First-principles data

Calculations on a freestanding NW (wire axis ∥ [2-1-10], D = 0.47 nm) of Pd2Si (P-62m, no. 189) (Pd5Si3 per period, 8 atoms in total) with PBEsol on rescaled r²SCAN geometries (remark: partly reconstructed from the ideal cut; functionals differ widely on its moments; another spin state competes) yield a N(EF) of 0.864 states/(eV atom).

With PBEsol on HSE06 geometries, we obtain for an O vacancy (charge 0; 5.6 Å into the amorphous SiO2 from the interface; nearest its centre are Si at 1.3 Å, Si at 1.4 Å and O at 2.3 Å) in a stack of SiO2 on (001)-oriented Si0.75Ge0.25 strained to match the silicon lattice (remark: atoms' shifts narrowly missed their lab check; one small model of the interface; the alloy is an ordered stand-in) a defect-induced Si 2p core-level binding-energy shift without final-state effects, for an individual atom 1.3 Å from the defect centre of -0.04 eV, a defect-induced Si 2p core-level binding-energy shift without final-state effects, for an individual atom 1.4 Å from the defect centre of -0.04 eV, a defect-induced O 1s core-level binding-energy shift without final-state effects, for an individual atom 2.3 Å from the defect centre of 0.08 eV, a defect-induced ΔEB(O 1s) (initial state, one atom 2.4 Å from the defect center, lower of 2 distinct values there) of 0.03 eV, an initial-state ΔBE(O 1s) due to the defect (single atom, higher ΔBE of 2 site types 2.4 Å from defect center) of 0.09 eV and a change in O 1s binding energy on introducing the defect (initial-state model, 3-atom average at 2.5 Å from the defect centre) of 0.03 eV.

With PBEsol ΔSCF on r²SCAN+rVV10 geometries, we obtain for a surface O atom (bonded to H and 3 Al; donating an H bond to O; 0.1 Å below the adsorbate-free surface's top heavy atom) beside reacted hexafluoroacetylacetone (enol) (split into C5HF6O2 (on Al) and H (on O)) on bare alpha-Al2O3 (0001) (coverage 0.73 × 10¹⁴ cm⁻²) (remark: its lab check passed, but had no case like this; other products may be lower) a BE(O 1s) relative to E_vac of the surface prior to adsorption (single-line experimental calibration) of 538.13 eV and a ΔBE(O 1s) vs. the substrate peak of 2.67 eV.

Calculations on gaseous ScCl3(AsH3) (name: (arsine)trichloroscandium) with binary-encounter-Bethe (BEB) theory on Hartree-Fock orbitals with an ωB97M-V threshold (remark: not checked against measurements; Hartree-Fock's electronic state may differ from DFT's) yield a σ_max (total electron-impact ionization) of 17.2 Å² and an electron ionization (EI) cross-section peak energy of 68 eV.

Calculations on Tl substituting for Al at an intrinsic stacking fault (ISF) on (111) in AlP (F-43m, no. 216) (q = 0) with r²SCAN (VASP) yield a relaxation volume far from the fault of 10.9 Å³.

Calculations on a substitutional As impurity at the N site in w-AlN (charge-state-specific ground-state geometry) with HSE06 (remark: the spin is unsure; it may have changed its form; not checked against measurements) yield a defect level E(+2/+1) − Ev, (001) biaxial strain of -2% of 0.997 eV.

With HSE06 ΔSCF on r²SCAN geometries, we obtain for an O atom (neighbours Ga at 1.83 Å (which has 4 O), Zn at 1.96 Å (4 O), In at 2.10 Å (5 O)) in amorphous mixed oxide of indium, gallium and zinc in the atomic proportions 4:2:3 (non-defective cell, melt-quench realization 6) (remark: not checked against measurements; a learned potential made the glass) an O 1s chemical shift in binding energy, referenced to the average of all O sites in the defect-free film of 0.18 eV.

With transition-state theory on RPBE, we obtain for a single copper adatom on the (0001) surface of cobalt whose outermost layer is 25 at.% copper (remark: not checked against measurements; the added element's arrangement is assumed) a jump rate per path along the easiest diffusion direction at 25 °C of 4.7e+08 s⁻¹, a jump rate per path along the easiest diffusion direction at 100 °C of 2.4e+09 s⁻¹, a jump rate per path along the easiest diffusion direction at 250 °C of 1.5e+10 s⁻¹ and a jump rate per path along the easiest diffusion direction at 400 °C of 4.3e+10 s⁻¹.

Calculations on tetragonal P42/nmc ZrO2 with Si substituting 6.25% of the cations (-1% biaxial strain relative to the polar phase's (001) plane, lowest-energy orientation for this phase, one Zr30Si2O64 SQS cell) with PBEsol (remark: not checked against measurements; the tetragonal cell is distorted, and is tetragonal only on average) yield a shortest lattice parameter of the pseudocubic cell of 4.988 Å, an intermediate pseudocubic lattice constant of 5.073 Å and a long-axis lattice parameter of the pseudocubic cell of 5.237 Å.

With r²SCAN, we obtain for a Ga atom (neighbours O at 1.81, 1.83, 1.86 and 1.89 Å; nearest metal Zn at 2.68 Å; 3.72 Å from the defect) at an O vacancy (charge +1; the missing O was bonded to 2 Ga and 1 Zn; nearest metals Ga at 1.8 Å, Zn at 2.0 Å, Ga at 2.6 Å, Ga at 3.0 Å and Zn at 3.5 Å) in a-InGaZnO4 cooled at a rate of 3 × 10¹² K/s (remark: not checked against measurements; a learned potential made the glass; this method's Ga and In couplings were 30 to 70% too small in two measured radicals; the isotropic part lacks core polarization; this form is never the stable one in HSE06) an a_iso for ⁶⁹Ga of 65.8 MHz, a smallest-magnitude ⁶⁹Ga A-tensor principal value of 63.6 MHz, a principal value of A(⁶⁹Ga) with the second-largest magnitude of 64.3 MHz and a largest-magnitude principal component of the gallium-69 hyperfine interaction of 69.4 MHz.

With r²SCAN+rVV10, we obtain for a surface Si atom (bonded to 3 O, and to O of the adsorbate; 1.0 Å below the adsorbate-free surface's top heavy atom) beside reacted benzaldehyde (inserted into a surface Si-O bond) on dried amorphous SiO2 surface with strained, exposed Si and a free OH density of 1.4 nm⁻² (coverage 0.69 × 10¹⁴ cm⁻²) (remark: one small patch, and a learned potential made the glass; the surface is metastable, as it has a lower form; other products may be lower) a shortest Si-O bond distance of 1.63 Å, a longest Si–O bond length of 1.64 Å and a Si–O bond length to the adsorbate of 1.63 Å.

With r²SCAN, we obtain for hydrogen interstitial defect in a-In-Ga-O, In/Ga = 3/1 (q = -1, H–In = 1.77 and 2.05 Å, nearest O at 2.62 Å from H) (remark: a learned potential made the glass; this method's wavenumbers just missed their lab check) a largest harmonic wavenumber of the hydrogen vibrations of 1634 cm-1 and a Bader charge of H of -0.40 e.

Calculations on the reaction Si-H* + aniline → Si-NHPh* + H2 on Si(100)-(2×1), with one OH and one H on each dimer, and every OH on the same side of the row (1.18 nm² cell) with r²SCAN+rVV10 yield a length of the new N-Si bond in the product of 1.76 Å.

With ωB97M-V//r²SCAN+rVV10, we obtain for the reaction Ru(dmbd)(CO)2* + H2 → RuH(CO)2(dmbd·H)* on β-Si3N4(0001) with 6.0 OH and 6.0 NH per nm², carrying the product of Ru(dmbd)(CO)3 → Ru(dmbd)(CO)2* + CO (1.50 nm² of surface per supercell) (remark: not checked against measurements; the slab has a lower form) a ΔE_rxn (separated reactants → adsorbed products, surface annealed) of -0.69 eV.

With r²SCAN ΔSCF on r²SCAN+rVV10 geometries, we obtain for a Si atom (bonded to N and 3 C) of intact adsorbed SiMe3(NMe2) on clean monoclinic HfO2(-111) surface (coverage 0.76 × 10¹⁴ cm⁻²) (remark: its lab check passed, but had no case like this) a BE(Si 2p3/2) relative to E_vac of the surface prior to adsorption (single-line experimental calibration) of 106.24 eV.

Calculations on the reaction RuCp(CO)* → Ru(CO)* + (Cp)* on Ru(10-11) with harmonic transition-state theory on rev-vdW-DF2 (remark: this method missed its lab check on barriers; DFT didn't follow the whole path) yield a log10 of the forward rate constant in s⁻¹ at 200 °C of 2.0, a log10 of the forward rate constant in s⁻¹ at 300 °C of 3.9, a log10 of the forward rate constant in s⁻¹ at 400 °C of 5.2 and a 300 °C reverse rate constant per site at unit coverages, log10(k/s⁻¹) of 1.7.